DFT results

crystal	space group	case	theory	remark	result
CrSBr	Pmmn, #59	2D slab, layer count 1	rev-vdW-DF2	-	mean NN distance 2.421 Å; distance between the outermost atomic planes 5.638 Å; a-axis lattice constant 3.510 Å; unit-cell parameter b 4.696 Å
CuPt-ordered Ga2PAs	-	neutral P monovacancy, 28-atom simulation cell, with respect to the elemental phases	revPBE	doubtful: it includes the strain energy of another functional's geometry	formation energy E_f 1.98 eV
Mg3Sc	-	(111) film, about 8 Å thick, with Al for the outermost Mg	PBEsol	-	mean NN distance 3.003 Å; distance between the outermost atomic planes 5.018 Å; nearest-neighbour distance from a substitution site to the rest of the slab 2.976 Å
KCrAs2S7	C2, #5	Br replacing S (site 1 of 4), sublattice concentration 1/21	PBE	-	calculated energy of the lowest unoccupied state relative to the highest occupied state 0.000 eV
CdMgZn2Se4	P-42m, #111	-	PBEsol+D3(BJ)	-	average electron effective mass 0.10 m_0
Pd2GeSi	Pmn21, #31	-	PET-OMat-S (machine-learned potential)	without LO-TO splitting	highest optical phonon frequency at Γ 348 1/cm
In3PAsSb	Imm2, #44	(010) surface plane, thickness t = 6.6 Å	PBE	-	ionization potential 4.69 eV
ZrSSe	P63mc, #186	-	PBE+D3(BJ)	-	a-axis lattice constant 3.599 Å; c 12.19 Å; density 4.911 g/cm3; mean NN distance 2.610 Å; average layer spacing d_avg 6.096 Å
Ti3Co2PdGe3	Amm2, #38	-	SevenNet-0 (machine-learned potential)	-	Hill shear modulus 39.30 GPa; isotropic Young's modulus in the Voigt–Reuss–Hill (VRH) scheme 108.3 GPa; max. Γ phonon freq. (computed cell) 254.3 1/cm; E_mix (ref. TiPdGe and TiCoGe, both P31m) -0.857 meV per atom; Poisson's ratio (Voigt–Reuss–Hill average) 0.378; polycrystalline longitudinal sound velocity 5.167 km/s
WSSe	P-3m1, #164	2D slab, 2 monolayers	PW91	-	ionization potential 5.49 eV
alpha-GeTe	R3m, #160	(11-20) surface plane, thickness t = 4.2 Å	RPBE	doubtful: it includes the strain energy of another functional's geometry	specific surface energy 0.05 J/m2
HfSeS	P3m1, #156	2D slab, 4 monolayers	PBE+D3(BJ)	-	calculated E_g^dir 1.453 eV